DFT results

Task: estimate the rev-vdW-DF2 result for AlCp(N(CH3)2)2(ad) → Al(N(CH3)2)2(ad) + Cp(ad) on IrAl(110) (Al/Ir-terminated) (remark: the barrier may be too low, as DFT didn't follow the whole path).
Answer: breaking Al-C bond distance at the TS 2.73 Å, absolute value of the transition-state imaginary frequency, frozen slab 144 cm-1, q_ads(TS), net Bader charge 0.26 e and zero-point vibrational energy correction to the forward reaction barrier -0.02 eV